| Crystal | Case | Functional | C–H bond length in the adsorbate [Å] | C–Si bond length in the adsorbate [Å] | max. Si-H bond length (adsorbate) [Å] |
|---|---|---|---|---|---|
| SiH3CH3 adsorbed on Si-terminated CoSi2(111) precovered with 1.8 PF3 per nm² | 1.12 nm² cell | rev-vdW-DF2 | 1.10 | 1.88 | 1.50 |